First-principles data

## ZrZn2Si (P4/mmm, no. 123), lattice fixed to that of TiZn2Si
vdW-DF2 results
resistivity times mean free path, ρλ (in the basal plane): 11.80 10⁻¹⁶ Ω m²
resistivity times mean free path, ρλ (along c): 15.44 10⁻¹⁶ Ω m²